Task: estimate the r2SCAN+rVV10 result for Fm-3m Au(100) on P4/mmm TaRu(101), fit 4.
Answer: interface separation energy 3.55 J m-2, shortest film–substrate distance 2.66 Å and work function of Au minus that of TaRu 0.474 eV

Task: estimate the r2SCAN+rVV10 result for the 6H SiC(10-10)/PbZrO3(011) (Pbam) interface.
Answer: interface separation energy 2.55 J m-2, shortest film–substrate distance 1.62 Å and interface dipole potential step ΔV 1.02 eV

Task: estimate the r2SCAN+rVV10 result for bilayer Bi2Te2Se (remark: this method failed a lab check: work of separation).
Answer: separation work 0.292 J m-2

Task: estimate the r2SCAN+rVV10 result for C2/c Lu2SiO5(20-1) on Pnma ThSe2(101).
Answer: interface separation energy 0.806 J m-2, shortest film–substrate distance 2.19 Å and interface dipole potential step ΔV -0.932 eV

Task: estimate the r2SCAN+rVV10 result for P-6m2 MoP(10-10) on Pmn21 Cu2MgSiSe4(010) (remark: this method failed a lab check: work of separation).
Answer: interface separation energy 0.556 J m-2

Q: What does r2SCAN+rVV10 give for P4/nmm ThOS(001) on I-4 ZnIn2Se4(001), fit 2?
A: The interface separation energy is 0.971 J m-2, the shortest film–substrate distance is 2.58 Å and the interface dipole potential step ΔV is 0.156 eV.

Task: estimate the r2SCAN+rVV10 result for the AlP(100) (F-43m)/SrTiO3(100) (Pm-3m) interface, fit 3.
Answer: interface separation energy 1.97 J m-2, shortest film–substrate distance 1.83 Å and interface dipole potential step ΔV 1.34 eV

Q: What does r2SCAN+rVV10 give for Cmcm CaAg(010) on Fm-3m Au(111)?
A: The interface separation energy is 2.22 J m-2, the shortest film–substrate distance is 2.76 Å and the work function of CaAg minus that of Au is -2.40 eV.

Task: estimate the r2SCAN+rVV10 result for the Ta(110) (Im-3m)/WSi2(110) (I4/mmm) interface, fit 3.
Answer: interface separation energy 5.20 J m-2, shortest film–substrate distance 2.61 Å and work function of Ta minus that of WSi2 0.678 eV

Task: estimate the r2SCAN+rVV10 result for the Sb2Te3(0001) (R-3m)/RbErO2(0001) (R-3m) interface, fit 2.
Answer: interface separation energy 0.373 J m-2, shortest film–substrate distance 3.55 Å and interface dipole potential step ΔV 3.28 eV

Task: estimate the r2SCAN+rVV10 result for the Al(110) (Fm-3m)/V3B4(110) (Immm) interface.
Answer: interface separation energy 2.95 J m-2, shortest film–substrate distance 2.14 Å and work function of Al minus that of V3B4 -0.686 eV

Q: What does r2SCAN+rVV10 give for the AgGaTe2(103) (I-42d)/MoSe2(0001) (P6_3/mmc) interface?
A: The interface separation energy is 0.229 J m-2, the shortest film–substrate distance is 2.87 Å and the interface dipole potential step ΔV is 0.238 eV.

Task: estimate the r2SCAN+rVV10 result for the Mo3Te4(01-12) (R-3)/Au(110) (Fm-3m) interface.
Answer: interface separation energy 1.39 J m-2, shortest film–substrate distance 2.71 Å and work function of Mo3Te4 minus that of Au 0.211 eV

Q: What does r2SCAN+rVV10 give for the AgBr(100) (Fm-3m)/ScN(100) (Fm-3m) interface?
A: The interface separation energy is 0.756 J m-2, the shortest film–substrate distance is 2.24 Å and the interface dipole potential step ΔV is 1.14 eV.

Task: estimate the r2SCAN+rVV10 result for I4/mmm WSi2(001) on C2/m In2Si2O7(010) (remark: this method failed a lab check: work of separation).
Answer: interface separation energy 2.50 J m-2

Task: estimate the r2SCAN+rVV10 result for the Sr3V2O8(0001) (R-3m)/CaMg2N2(0001) (P-3m1) interface.
Answer: interface separation energy 0.629 J m-2, shortest film–substrate distance 2.21 Å and interface dipole potential step ΔV -2.18 eV

Task: estimate the r2SCAN+rVV10 result for the Co2MnAl(100) (Fm-3m)/Sb(01-15) (R-3m) interface.
Answer: interface separation energy 2.20 J m-2, shortest film–substrate distance 2.42 Å and work function of Co2MnAl minus that of Sb 0.200 eV

Task: estimate the r2SCAN+rVV10 result for the InNbO4(010) (P2/c)/BaWO4(101) (I4_1/a) interface.
Answer: interface separation energy 0.720 J m-2, shortest film–substrate distance 2.21 Å and interface dipole potential step ΔV 1.82 eV

Q: What does r2SCAN+rVV10 give for the AlN(11-20) (P6_3mc)/Ta3N5(110) (Cmcm) interface?
A: The interface separation energy is 1.94 J m-2, the shortest film–substrate distance is 1.86 Å and the interface dipole potential step ΔV is 0.180 eV.

Q: What does r2SCAN+rVV10 give for Fm-3m Ir2P(111) on Fm-3m LaTe(100)?
A: The interface separation energy is 2.31 J m-2, the shortest film–substrate distance is 2.59 Å and the work function of Ir2P minus that of LaTe is 2.16 eV.

Q: What does r2SCAN+rVV10 give for the Ag3PS4(100) (Pmn2_1)/CuNbO3(110) (C2/m) interface?
A: The interface separation energy is 0.835 J m-2, the shortest film–substrate distance is 2.13 Å and the interface dipole potential step ΔV is -0.787 eV.

Task: estimate the r2SCAN+rVV10 result for the MgI2(0001) (P-3m1)/SnO2(100) (P4_2/mnm) interface, fit 2.
Answer: interface separation energy 0.201 J m-2, shortest film–substrate distance 3.21 Å and interface dipole potential step ΔV -0.286 eV

Task: estimate the r2SCAN+rVV10 result for the Na(110) (Im-3m)/NbSe3(10-1) (P2_1/m) interface.
Answer: interface separation energy 1.13 J m-2, shortest film–substrate distance 2.77 Å and work function of Na minus that of NbSe3 -1.83 eV

Task: estimate the r2SCAN+rVV10 result for the Ta2C(01-11) (P-3m1)/Sr2Nb5O9(001) (P4/mmm) interface.
Answer: interface separation energy 2.09 J m-2, shortest film–substrate distance 2.12 Å and work function of Ta2C minus that of Sr2Nb5O9 1.58 eV

Q: What does r2SCAN+rVV10 give for the Sn(101) (I4_1/amd)/Yb(111) (Fm-3m) interface, fit 2?
A: The interface separation energy is 1.92 J m-2 and the shortest film–substrate distance is 3.06 Å.

Task: estimate the r2SCAN+rVV10 result for Im-3m Nb(100) on P21/c ZrO2(110), fit 3 (remark: this method failed a lab check: work of separation).
Answer: interface separation energy 2.16 J m-2

Q: What does r2SCAN+rVV10 give for NiAl(110)/ζ-Fe2N-type W2C(101)?
A: The work of interfacial separation per unit area is 3.31 J m-2, the effective work of adhesion min(W_sep, 2γ_metal) is 3.31 J m-2 and the interlayer distance at the interface is 1.93 Å.

Task: estimate the r2SCAN+rVV10 result for the YbIn(111) (Pm-3m)/V2GaC(0001) (P6_3/mmc) interface.
Answer: interface separation energy 2.93 J m-2, shortest film–substrate distance 2.80 Å and work function of YbIn minus that of V2GaC -0.430 eV

Task: estimate the r2SCAN+rVV10 result for the BaTiO3(110) (P4mm)/NiFe2O4(100) (Imma) [spinel (110)] interface.
Answer: interface separation energy 2.56 J m-2, shortest film–substrate distance 1.89 Å and interface dipole potential step ΔV -0.937 eV

Q: What does r2SCAN+rVV10 give for the HoTl(100) (Pm-3m)/Ba2PbO4(001) (I4/mmm) interface (remark: this method failed a lab check: work of separation)?
A: The interface separation energy is 3.44 J m-2.

Task: estimate the r2SCAN+rVV10 result for the Mo2C(010) (Pbcn)/AlN(10-10) (P6_3mc) interface (remark: this method failed a lab check: work of separation).
Answer: interface separation energy 3.35 J m-2

Q: What does r2SCAN+rVV10 give for the TaMoN(001) (P4/nmm)/BN(0001) (P6_3/mmc) interface (remark: this method failed a lab check: work of separation)?
A: The interface separation energy is 0.550 J m-2.